HSE06 on r2SCAN geometries gives an O atom (bonded to 2 Ga and 1 Zn; 3.32 Å from the defect) at an O vacancy holding two H (charge 0; as two H on metals; the missing O was bonded to 3 Ga; nearest metals Ga at 1.7 Å, Ga at 1.9 Å, Ga at 2.1 Å, Zn at 2.9 Å and Ga at 3.0 Å) in amorphous Ga-Zn oxide (Ga:Zn = 5:1) (remark: such values missed their lab check; a learned potential made the glass) an oxygen-17 quadrupolar coupling C_Q of 5.06 MHz.